| Formula | Space group | Method | Result |
|---|---|---|---|
| ordered Y3SnTe0.5Se1.5 | C2/m | r²SCAN+rVV10 | shear elastic modulus 41.7 GPa; modulus of elasticity 104 GPa; Poisson ratio 0.25; theoretical density 5.87 g/cm3; bulk modulus B 68.8 GPa; elastic anisotropy index Aᵁ 1.1 |
| CaTa4N6 | Cmcm | DFT-r2SCAN | real part of the dielectric function at 633 nm -0.23; optical dielectric constant (imaginary part, 633 nm) 22 |